First-principles data

## hydroxylated α-cristobalite SiO2(101) (single silanols, 4.9 OH/nm²), band of the O-H stretch of hydrogen-bonded OH bonded to Si (one mode per cell) at the reacting site before the step O-HfCl3* + H2S → O-HfCl2(SH)* + HCl (earlier: HfCl4 binds at O-H and loses Cl as HCl), 1.6 nm² supercell
rev-vdW-DF2 results
remark: such values missed their lab check in r2SCAN+rVV10
harmonic wavenumber: 3487 cm-1